Calculated properties

Calculations on the gas-phase dissociative electron attachment e⁻ + Al(CH2SiMe3)Cl2 → Al(CH2SiMe3)Cl⁻ + Cl with CCSD(T)//ωB97X-D3(BJ) (remark: not checked against measurements) yield a reaction threshold energy from thermochemistry at 0 K of 3.37 eV.

With ωB97M-V//ωB97X-D3(BJ), we obtain for the gas-phase dissociative electron attachment e⁻ + SeH(NHtBu) → Se(NHtBu) + H⁻ (remark: not checked against measurements) a reaction threshold energy from thermochemistry at 0 K of 1.95 eV.

With CCSD(T)//ωB97X-D3(BJ), we obtain for the gas-phase dissociative electron attachment e⁻ + MoCpH(CO) → MoCpH⁻ + CO (remark: not checked against measurements; some of this molecule's thresholds have a large triples correction) a reaction threshold energy from thermochemistry at 0 K of 0.96 eV.

Calculations on the gas-phase dissociative electron attachment e⁻ + Nb(O)HEt2 → NbHEt2⁻ (rearranged) + O with CCSD(T)//ωB97X-D3(BJ) (remark: not checked against measurements; some of this molecule's thresholds have a large triples correction) yield a reaction threshold energy from thermochemistry at 0 K of 7.44 eV.

Calculations on the gas-phase dissociative electron attachment e⁻ + ScH(OiPr)2 → Sc(OiPr)2 + H⁻ with PBE0-D3(BJ)//ωB97X-D3(BJ) (remark: not checked against measurements) yield a reaction threshold energy from thermochemistry at 0 K of 2.32 eV.

Calculations on the gas-phase dissociative ionization e⁻ + CrCp(CO)(NO) → Cr(CO)(NO)⁺ + Cp + 2 e⁻ with r²SCAN-D4//ωB97X-D3(BJ) (remark: not checked against measurements) yield a reaction threshold energy from thermochemistry at 0 K of 11.38 eV.

Calculations on the gas-phase dissociative ionization e⁻ + V(O)Et3 → V(O)Et2⁺ + C2H5 + 2 e⁻ with ωB97M-V//ωB97X-D3(BJ) (remark: not checked against measurements) yield a reaction threshold energy from thermochemistry at 0 K of 9.05 eV.

With CCSD(T)//ωB97X-D3(BJ), we obtain for the gas-phase reaction e + Co(CO)2(NO)(OH2) → CO⁺ + Co(CO)(NO)(OH2) + 2e (remark: not checked against measurements; some of this molecule's thresholds have a large triples correction) a reaction threshold energy from thermochemistry at 0 K of 15.28 eV.

Calculations on the gas-phase dissociative ionization e⁻ + LaH(OEt)2 → LaH(OEt) + OEt⁺ (rearranged) + 2 e⁻ with ωB97M-V//ωB97X-D3(BJ) (remark: not checked against measurements) yield a reaction threshold energy from thermochemistry at 0 K of 11.09 eV.

Calculations on the gas-phase dissociative ionization e⁻ + Ti(SiMe3)(OMe)3 → Ti(SiMe3)(OMe)2⁺ (rearranged) + OCH3 + 2 e⁻ with B2GP-PLYP-D3(BJ)//ωB97X-D3(BJ) (remark: not checked against measurements) yield a reaction threshold energy from thermochemistry at 0 K of 10.35 eV.

Calculations on the gas-phase dissociative ionization e⁻ + PCl2(hmds) → PCl(hmds)⁺ + Cl + 2 e⁻ (hmds: bis(trimethylsilyl)amido) with B2GP-PLYP-D3(BJ)//ωB97X-D3(BJ) (remark: not checked against measurements) yield a reaction threshold energy from thermochemistry at 0 K of 9.69 eV.

With CCSD(T)//ωB97X-D3(BJ), we obtain for the gas-phase dissociative electron attachment e⁻ + GaF3(OMe2) → GaF3⁻ + Me2O (remark: not checked against measurements) a reaction threshold energy from thermochemistry at 0 K of -0.41 eV.

With CCSD(T)//ωB97X-D3(BJ), we obtain for the gas-phase dissociative ionization e⁻ + InCl2(NEtMe) → InCl2 + NEtMe⁺ (rearranged) + 2 e⁻ (remark: not checked against measurements) a reaction threshold energy from thermochemistry at 0 K of 7.71 eV.

With r²SCAN-D4//ωB97X-D3(BJ), we obtain for the gas-phase ion-pair formation e⁻ + BMe2(NC4H8) → BMe2⁻ + NC4H8⁺ (rearranged) + e⁻ (ligand: pyrrolidino) (remark: not checked against measurements) a reaction threshold energy from thermochemistry at 0 K of 10.46 eV.

With B2GP-PLYP-D3(BJ)//ωB97X-D3(BJ), we obtain for the gas-phase ion-pair formation e⁻ + Mg(EtCp)(NH2) → Mg(EtCp)⁺ + NH2⁻ + e⁻ (remark: not checked against measurements) a reaction threshold energy from thermochemistry at 0 K of 9.33 eV.

With B2GP-PLYP-D3(BJ)//ωB97X-D3(BJ), we obtain for the gas-phase dissociative ionization e⁻ + Hf(OMe)4(PMe3) → Hf(OMe)3(PMe3) + OCH3⁺ (rearranged) + 2 e⁻ (remark: not checked against measurements) a reaction threshold energy from thermochemistry at 0 K of 12.28 eV.

With PBE0-D3(BJ)//ωB97X-D3(BJ), we obtain for the gas-phase DEA pathway of Mn(NH2)(CO)3 with Mn(NH2)(CO)2⁻ as the ionic fragment and CO as the neutral fragment (remark: not checked against measurements; the double hybrid and the other functionals disagree; a ground state's spin is unsure) a reaction threshold energy from thermochemistry at 0 K of -0.23 eV.

With CCSD(T)//ωB97X-D3(BJ), we obtain for the gas-phase ion-pair formation e⁻ + SiH(NiPr2) → Si(NiPr2)⁺ + H⁻ + e⁻ (remark: not checked against measurements) a reaction threshold energy from thermochemistry at 0 K of 8.40 eV.

Calculations on the gas-phase dissociative electron attachment e⁻ + Hf(NMe2)3(O2CH) → Hf(NMe2)3 + O2CH⁻ with PBE0-D3(BJ)//ωB97X-D3(BJ) (remark: not checked against measurements) yield a reaction threshold energy from thermochemistry at 0 K of 2.35 eV.

Calculations on the gas-phase dissociative ionization e⁻ + ZrCp(NMe2)2 → ZrCp(NMe2) + NMe2⁺ (rearranged) + 2 e⁻ with r²SCAN-D4//ωB97X-D3(BJ) (remark: not checked against measurements) yield a reaction threshold energy from thermochemistry at 0 K of 9.60 eV.

Calculations on the gas-phase dissociative ionization e⁻ + GeH2(NMe2)2 → GeH2(NMe2)⁺ + NMe2 + 2 e⁻ with CCSD(T)//ωB97X-D3(BJ) (remark: not checked against measurements) yield a reaction threshold energy from thermochemistry at 0 K of 9.48 eV.

Calculations on the gas-phase ion-pair formation e⁻ + VEt3(OH) → VEt2(OH)⁺ (rearranged) + C2H5⁻ + e⁻ with r²SCAN-D4//ωB97X-D3(BJ) (remark: not checked against measurements) yield a reaction threshold energy from thermochemistry at 0 K of 8.70 eV.

Calculations on the gas-phase ion-pair formation e⁻ + Cr(CO)4(NH3) → Cr(CO)4⁻ + NH3⁺ + e⁻ with B2GP-PLYP-D3(BJ)//ωB97X-D3(BJ) (remark: not checked against measurements; spin-contaminated) yield a reaction threshold energy from thermochemistry at 0 K of 9.90 eV.

Calculations on the gas-phase dissociative electron attachment e⁻ + SbMe2(OSiMe3) → SbMe(OSiMe3)⁻ + CH3 with PBE0-D3(BJ)//ωB97X-D3(BJ) (remark: not checked against measurements) yield a reaction threshold energy from thermochemistry at 0 K of 1.42 eV.